Calculated properties

r²SCAN on HSE06 geometries predicts that a lithium–titanium defect pair (Li$_{\mathrm{i}}$–Ti$_{\mathrm{Hf}}$) in monoclinic hafnium dioxide (charge 0, spin 1/2, about C1 symmetry, nucleus: O with 1 Li at 2.07 Å, 3 Hf at 2.17 to 2.25 Å and 1 Ti at 2.24 Å, 2.24 Å from the atom with the most spin) (remark: in a test radical the isotropic part was over 25% off the all-electron value) has a ¹⁷O Fermi contact term of -0.42 MHz and an axial component of the ¹⁷O hyperfine tensor, (A∥ − A$_{iso}$)/2 of -1.99 MHz.

rev-vdW-DF2 predicts that the reaction SiH2I2* → SiH2I* + I* on Si-terminated CoSi2(111) precovered with 1.8 PF3 per nm² (1.12 nm² cell) (remark: not checked against measurements) has an energy of reaction with all species adsorbed separately of -1.10 eV.

HSE06-D3(BJ)//r²SCAN+rVV10 predicts that the etch step CF3I(g) → CF3 (near the surface, with no covalent bond to it) + I (on 2 Ni) (CF3I breaking its C-I bond) on clean NiO(100) (A = 1.38 nm² per surface cell) (remark: not checked against measurements; no Hubbard U) has an adsorption energy of the unreacted molecule (negative = exothermic) of -0.60 eV.

DFT-r2SCAN predicts that an O atom (bonded to 4 In; 2.98 Å from the defect) at an O vacancy holding one H (charge +1; as H on metal; the missing O was bonded to 2 In and 2 Ga; nearest metals Ga at 1.9 Å, In at 2.1 Å, In at 2.3 Å, Ga at 2.5 Å and Ga at 3.7 Å) in amorphous indium-gallium oxide (1:2 In:Ga) (remark: not checked against measurements; a learned potential made the glass; the structure isn't a minimum in HSE06; without the cell's charged background, about 0.2 eV higher per unit of positive charge; with the core hole its sign may differ) has an initial-state oxygen 1s core-electron binding energy minus its mean value in the film without defects of -0.05 eV and an O 1s binding energy shift without final-state effects, relative to the same atom in the absence of the defect of 0.02 eV.

r²SCAN molecular dynamics gives one impact of a neutral 25 eV Ne atom on Si(100)-(2×1) with Cl-saturated dimers (1 Cl on each dimer Si) (incident along the surface normal, aim point 0.1 Å from the topmost Si, trajectory 0.75 Å from Cl (1.9 Å above the top) and 0.10 Å from a top Si, T = 0 K, depth measured down from the topmost host atom (negative above)) (remark: one trajectory, not a mean) a kinetic energy carried by the projectile 27.2 fs into the trajectory of 9.80 eV, a kinetic energy carried by the projectile 36.2 fs into the trajectory of 2.42 eV, a kinetic energy carried by the projectile 65 fs into the trajectory of 2.61 eV, a kinetic energy carried by the projectile 94.9 fs into the trajectory of 0.83 eV, a kinetic energy carried by the projectile 118.9 fs into the trajectory of 1.00 eV and a kinetic energy carried by the projectile 160.9 fs into the trajectory of 1.04 eV.

LAK on r²SCAN geometries predicts that an O atom (bonded to 1 In, 1 Ga and 2 Zn; 2.76 Å from the defect) at an O vacancy holding one H (charge -1; as H on metal; the missing O was bonded to 2 In, 1 Ga and 1 Zn; nearest metals In at 2.0 Å, In at 2.2 Å, Zn at 2.5 Å, Ga at 3.0 Å and Zn at 3.1 Å) in amorphous 2:1:3 indium-gallium-zinc oxide (remark: such values missed their lab check; a learned potential made the glass; metals trap two of the electrons, and in HSE06 such forms are almost never as stable as charge +1; the sign means little, as η is near 1) has a ¹⁷O C_Q of -2.02 MHz.

r²SCAN+rVV10 predicts that Ga/P-codoped HfO$_{2}$ in the antipolar Pbca phase, 9.38 cation% Ga and 9.38 cation% P (fully relaxed Hf$_{26}$Ga$_{3}$P$_{3}$O$_{64}$ supercell, one special quasi-random structure) has a Q$_{Bader}$(Ga), mean of 2.00 e, a Q$_{Bader}$(Hf), mean of 2.73 e, a Q$_{Bader}$(P), mean of 3.81 e and a Q$_{Bader}$(O), mean of -1.38 e.

r²SCAN on r²SCAN+rVV10 geometries predicts that a Si atom (in C4H13N2Si; bonded to H and 2 N, and to Ge of the surface) of the adsorbed product of the step Ge-H* + SiH(NMe2)3 → Ge-SiH(NMe2)2* + HNMe2 on 2×1-reconstructed Ge(100) slab with both atoms of every dimer singly H-terminated (areal coverage of 0.78 per square nanometer) (remark: the product may have lower forms) has a ground-state Bader charge of Si of 2.45 e, a q$_{Bader}$(Si) with the core hole (hole charge included) of 1.83 e and an extra electrons in the adsorbate's Bader volumes with the core hole relative to the ground state (overestimate of charge transfer) of 0.76.

DFT-r2SCAN predicts that an O atom (bonded to 2 Ga and 1 Zn; to 1 In, 1 Ga and 1 Zn without the defect; 2.60 Å from the defect) at interstitial H (charge -1; as H on metal; nearest metals Zn at 1.8 Å, In at 1.9 Å, Ga at 2.9 Å, Zn at 2.9 Å and In at 3.1 Å) in amorphous 1:4:1 indium-gallium-zinc oxide (remark: not checked against measurements; a learned potential made the glass; usually not the lowest form at this charge; without the cell's charged background, about 0.2 eV higher per unit of positive charge; with the core hole its sign may differ) has an initial-state oxygen 1s core-electron binding energy minus its mean value in the film without defects of -0.71 eV and an O 1s binding energy shift without final-state effects, relative to the same atom in the absence of the defect of -0.32 eV.

r²SCAN on r²SCAN+rVV10 geometries gives a C atom (in C5H5; bonded to H and 2 C, and to Ti of the surface; one of 5 alike) of reacted TiCp(NMe2)3 (split into C6H18N3Ti (on Si and Ti) and C5H5 (on Ti)) on bare C54-TiSi2(001) (coverage 0.64 per nm²) (remark: the thin slab distorts; the surface is metastable, as it has a lower form; other products may be lower) a ground-state Bader charge of C of -0.21 e, a q$_{Bader}$(C) with the core hole (hole charge included) of -1.28 e, an extra electrons in the adsorbate's Bader volumes with the core hole relative to the ground state (overestimate of charge transfer) of 0.68 and a spread of initial-state C 1s binding-energy shifts over like sites (maximum minus minimum) of 0.28 eV.

optB88-vdW//rev-vdW-DF2 gives CH$_{3}$CH(CH$_{3}$)NC(CH$_{2}$)NC(CH$_{2}$)CH$_{3}$* on Al/Cu-terminated η2-CuAl(001), Miller indices in the b < c < a setting (remark: the same calculation in rev-vdW-DF2 missed its lab check) a ΔE$_{form}$ with CH$_{4}$, NH$_{3}$ and H$_{2}$ gases as the energy reference of 5.46 eV.

r²SCAN ΔSCF gives an O atom (neighbours In at 2.08 Å (which has 5 O), In at 2.08 Å (6 O), Zn at 2.15 Å (5 O), In at 2.50 Å (5 O); 3.76 Å from the defect) at an O vacancy (charge 0; the missing O was bonded to 3 In and 1 Ga; nearest metals In at 1.7 Å, In at 2.3 Å, Ga at 2.5 Å, Ga at 2.8 Å and In at 2.8 Å) in amorphous 2:3:1 indium-gallium-zinc oxide (remark: not checked against measurements; a learned potential made the glass) a ΔE$_{B}$(O 1s) with respect to the pristine-film O average of -0.90 eV.

ωB97M-V/SMD//B3LYP-D4 predicts that H$_{3}$PO$_{4}$ etching of the Sn-O bond of the Sn(OH)$_{3}$-OIn(OH)$_{2}$(H$_{2}$O) cluster (model of an In, Ga, Zn or Sn oxide, e.g. IGZO or ITO) in water (with 3 extra explicit water molecules and 1 M etchant, route where the new group first attaches to the metal) (remark: this method missed its lab check; the change with temperature is unreliable; the metal has fewer neighbors than in many solids, so may react far more easily than its film; the metal may hold too few waters; ωB97M-V's barriers on metals are below measured ones; forms with a further bridge, which can be much lower, were left out) has a Gibbs free energy of activation ΔG‡ at 80 °C for the greatest climb from the reactants or any previously reached minimum (whether or not on the path) of 64.1 kJ/mol, a log10 of the reaction rate per bond in 1/s from the Eyring equation at 80 °C with 1 M etchant of 3.4, a Gibbs free energy of activation ΔG‡ at 160 °C for the greatest climb from the reactants or any previously reached minimum (whether or not on the path) of 65.9 kJ/mol and a log10 of the reaction rate per bond in 1/s from the Eyring equation at 160 °C with 1 M etchant of 5.0.

r²SCAN+rVV10//rev-vdW-DF2 predicts that CH$_{3}$CH(CH$_{3}$)NCH* → CH$_{3}$C(CH$_{3}$)NCH* + H* on the Al-terminated NiAl(100) surface (remark: not checked against measurements) has an energy of reaction with all species adsorbed separately of 0.53 eV.

r²SCAN+rVV10 gives a 3-atom Sn cluster on Ru(0001), with a full layer of H in fcc hollows (remark: this method missed its lab check; reactions weren't searched for, so a lower one may exist) an energy of a surface-bond-breaking form relative to the ground-state intact form of 0.16 eV.

r²SCAN on HSE06 geometries predicts that manganese on the silicon site (Mn$_{\mathrm{Si}}$) in 3C-carborundum in F$\bar{4}$3m, #216 (3C polytype, charge +1, spin 1, about Td symmetry, nucleus: Mn with 4 C at 1.92 Å, part of the defect and with the most spin) (remark: may be spin-contaminated) has a Voronoi spin population of the atom of 2.335 electrons.

RPBE//r²SCAN+rVV10 gives the ligand transfer F* + NbCl5 → Cl* + NbFCl4, which hands Cl to a top Al atom (originally bonded to 5 F) on five-coordinate site of α-AlF$_{3}$(01$\bar{1}$2) (A = 1.92 nm² per surface cell) (remark: not checked against measurements; the ligand ends on another atom) an energy of reaction between the separated reactants and the separated products of 0.16 eV.

DFT-HSE06 gives an oxygen vacancy (V$_{\mathrm{O}}$) in rutile titania in P4$_{2}$/mnm, #136 (charge 0, spin 1, about C1 symmetry, nucleus: O with 3 Ti at 1.88 to 1.98 Å, 8.35 Å from the atom with the most spin) a ¹⁷O HFC principal value A$_{ii}$ (lowest in magnitude) of 0.13 MHz, a ¹⁷O A-tensor eigenvalue of intermediate magnitude of 4.49 MHz, a principal component of A(¹⁷O) with the largest absolute value of 5.59 MHz and an A$_{iso}$^core(¹⁷O) of -0.64 MHz.

DFT-PBEsol predicts that rocksalt MgO with 2 Al_Mg and 2 Li_Mg per 16 f.u. (lowest-energy config. found, stress = 0, SG P4/mmm, pseudocubic a ≤ b ≤ c) (remark: not checked against measurements) has a lattice parameter a of 4.144 Å, a lattice parameter b of 4.182 Å, a lattice parameter c of 4.182 Å and a formula-unit volume of 18.12 Å3.

LAK on r²SCAN geometries gives orthorhombic MgZnO$_{2}$ (Pmc2₁) doped with Mo at 3.12% of the Mg sites, i.e. 6.6×10²⁰ Mo per cm³ (ordered alloy, periodic array of neutral dopants, at the undoped r2SCAN lattice, site symmetry 1, no spin-orbit coupling) (remark: not checked against measurements; another form is close in energy, and other methods may prefer it) a first moment of the lowest majority-spin Mo d conduction-band level above the VBM of 4.03 eV, a bottom of the lowest majority-spin Mo d level in the conduction band, above the valence band edge of 3.99 eV, a top of the lowest molybdenum d level, majority spin, in the conduction band, above the valence band edge of 4.10 eV, an occupancy of the lowest majority-spin Mo d level in the conduction band of 0.0 % and a Mo contribution to the lowest Mo d level in the conduction band, majority-spin channel of 62 %.

r²SCAN+rVV10 gives a single Ir adatom on V(110) (remark: this method missed its lab check on metal adatoms; the slab's magnetism may be an artefact) an E$_{b}$ of the adatom relative to the free atom (negative = bound) of -7.937 eV.

rev-vdW-DF2 predicts that AlH(CH$_{3}$)$_{2}$Cl* + TiCl$_{3}$* → Ti(CH$_{3}$)Cl$_{3}$* + AlH(CH$_{3}$)Cl* on Al$_{3}$Ti(110) (Al termination) (remark: this method puts whole depositions too far uphill) has an energy of reaction with all species adsorbed separately of -0.45 eV.

r²SCAN+rVV10//rev-vdW-DF2 gives the reaction TaCp(NH)(CO)* → TaCp(NH)* + CO* on N-terminated ε-TaN(10-11) (remark: this method puts whole depositions too far uphill) an energy of reaction with all species adsorbed separately of 0.53 eV.

ωB97X-D3(BJ) predicts that the transition state of the gas-phase protolysis Sc(Me-amd)Cp2 + HCl → ScCp2Cl + HMe-amd (singlet path, step 1 of 2; HMe-amd: N,N'-dimethylacetamidine, Me-amd: N,N'-dimethylacetamidinate) has an interatomic distance R(Sc-N) for the bond cleaved during the reaction of 2.22 Å, a scandium-nitrogen bond order from Mayer analysis for the bond that the reaction breaks of 0.97, an interatomic distance R(H-Cl) for the bond cleaved during the reaction of 1.43 Å, a hydrogen-chlorine bond order from Mayer analysis for the bond that the reaction breaks of 0.74, a Sc–Cl distance (bond formed in the reaction) of 4.35 Å and a Sc-Cl MBO (bond formed on reaction) of 0.03.

BEEF-vdW on rev-vdW-DF2 geometries predicts that an ordered monolayer of the phosphonic acid C10H6F17O3P (R-PO(OH)2 → RPO3* + H2, R = 1H,1H,2H,2H-perfluorodecyl) on Au(111) (clean surface) (molecular coverage 3.43 nm⁻², 1 per periodic cell) (remark: this kind of calculation missed its lab check; such changes were mostly too negative; without the herringbone reconstruction) has a ΔΦ of 2.22 eV.

a mean-field microkinetic model on rev-vdW-DF2 (worse than guessing on published processes) gives thermal atomic layer deposition of iridium on the Ir(211) surface from Ir(EtCp)(cod) followed by H$_{2}$O (doses: 10 Pa for 2 s then 100 Pa for 10 s, with 5 s purges, cod: 1,5-cyclooctadiene) (remark: this model missed its lab check; every site acts as a step edge in the model; the precursor already loosens a ligand as it lands; the model has no sink for the precursor's carbon, so any that stays limits growth; the precursor may go on decomposing, so the real window may end far lower; the film may be impure) a lowest deposition temperature within the ALD window, scanned from 50 to 400 °C of 350 °C.

rev-vdW-DF2 predicts that the band of the bend of OH bonded to two Al (mixed with the Si-O stretch of O bonded to two Al and Si; the 2nd highest in wavenumber of 3 such; one mode per cell) at the reacting site before the step O-SiMe3* + AlMe3 → O-AlMe2* + SiMe4 (earlier: SiMe3(NMe2) binds at O-H and loses NMe2 as HNMe2) on hydroxylated (0001) surface of α-Al$_{2}$O$_{3}$ at a bridging OH coverage of 15.3 nm⁻² (A$_{cell}$ = 1.4 nm²) (remark: such values missed their lab check in r2SCAN+rVV10) has an ω$_{harm}$ of 876 1/cm.

ωB97M-V/SMD//B3LYP-D4 with no outer waters predicts that aqueous [As(H2PO4)2(OH)] (trigonal pyramidal, singlet, ligand bound by 2 phosphoryl O, protonated at phosphoryl O ×4; ligand, in any protonation state: phosphate) has a lowest As–O(P) Wiberg bond order of 0.66, a maximal Wiberg bond index from As to a ligand phosphoryl O atom of 0.68 and a Wiberg index for the arsenic–hydroxide bond of 0.90.

DFT-r2SCAN predicts that an O atom (bonded to 3 Ga; 3.33 Å from the defect) at interstitial H (charge -1; as a hydroxyl; nearest metals Ga at 2.5 Å, Ga at 2.6 Å, Ga at 2.9 Å, Ga at 3.2 Å and Ga at 3.2 Å) in a-Ga$_{2}$O$_{3}$ (remark: not checked against measurements; a learned potential made the glass; it may ionize in a larger cell; metals trap two of the electrons; without the cell's charged background, about 0.2 eV higher per unit of positive charge; with the core hole its sign may differ) has an initial-state oxygen 1s core-electron binding energy minus its mean value in the film without defects of -0.60 eV and an O 1s binding energy shift without final-state effects, relative to the same atom in the absence of the defect of -0.15 eV.

DFT-r2SCAN predicts that an O atom (bonded to 1 In and 2 Ga; 2.35 Å from the defect) at an O vacancy holding one H (charge -1; as H on metal; the missing O was bonded to 2 In, 1 Ga and 1 Zn; nearest metals In at 1.7 Å, Ga at 2.0 Å, In at 2.4 Å, Zn at 2.7 Å and Zn at 3.4 Å) in InGaZnO$_{4}$ (amorphous, low density, 4.75 g/cm³) (remark: not checked against measurements; a learned potential made the glass; it may ionize in a larger cell; metals trap two of the electrons, and in HSE06 such forms are almost never as stable as charge +1; without the cell's charged background, about 0.2 eV higher per unit of positive charge; with the core hole its sign may differ) has an initial-state oxygen 1s core-electron binding energy minus its mean value in the film without defects of 0.22 eV and an O 1s binding energy shift without final-state effects, relative to the same atom in the absence of the defect of 0.10 eV.

r²SCAN ΔSCF on r²SCAN+rVV10 geometries predicts that a C atom (in C2H6Al; bonded to 3 H and Al, and to W of the surface) of the adsorbed product of the step AlHMe2 → AlMe2* + H* on adsorbate-free W (110) facet (areal coverage of 0.88 per square nanometer) (remark: its lab check passed, but had no case like this; the product may have lower forms) has a C 1s BE (vs. E$_{F}$, one-point calibration to experiment) of 283.37 eV.

DFT-r2SCAN gives N on P's site next to a vacancy of P in zinc-blende GaP in F-43m (charge -1, C1 symmetry, local vibrational mode: the highest of 3) an isotopic shift in harmonic frequency on replacing the defect's ¹⁴N with ¹⁵N of -15.6 1/cm.